compound	symmetry	case	functional	result
MoSe11F72	#147	-	HSE06	calculated band gap with SOC 5.96 eV
Cs2V5O13	#107	-	r²SCAN+U+rVV10, with faces that a learned potential relaxed and DFT didn't	formation energy of a 5 nm nanoparticle from MLIP-relaxed slabs (no DFT relaxation) -2.323 eV per atom
Al5Ge	#65	(0 2 1) surface	PBEsol	work function φ 4.2 eV
PrFeSi2	#63	-	r2SCAN	mass density 5.81 g cm⁻³; energy above the convex hull of competing phases -5 meV atom⁻¹; density of states at the Fermi level 0.38 per eV per atom
Ti3Te4	C2/m	-	r2SCAN	mass density 6.19 g cm⁻³; energy above the convex hull of competing phases -21 meV atom⁻¹; cohesive energy (E_coh) 4.17 eV per atom; density of states at the Fermi level 0.51 per eV per atom
TaWB2	#38	-	r2SCAN	E_f -0.6 eV per atom
SbTeSe2	#1	-	HSE06	calculated bandgap 0.7 eV
SrRu2Ga2C	#123	-	r2SCAN	magnetic moment per atom 0.0 μ_B/atom
Li2BaBi2	#129	-	r²SCAN+rVV10	elongation of the Wulff shape 1; flatness of the equilibrium crystal shape 1.04; largest {hkl} Wulff area fraction 28 %; average surface energy γ_avg of the Wulff particle 0.63 J/m^2; formation energy of a 5-nanometer particle -0.700 eV per atom; equilibrium crystal shape (ECS) sphericity Ψ 0.96
IrGe	#62	Se in an interstitial position (Se_{i})	r2SCAN	total magnetic moment of the cell with one extra Se atom relative to the pristine cell 0.00 μB
LiCuIn4	#140	-	r2SCAN	E_f -0.1 eV per atom
HgCd2Se3	#9	As substitutional on Se (AsSe)	the study of a defect (r²SCAN+rVV10, against HSE06's band edges)	defect formation energy E_f (E_F at midgap, most favorable chemical potentials) 1.21 eV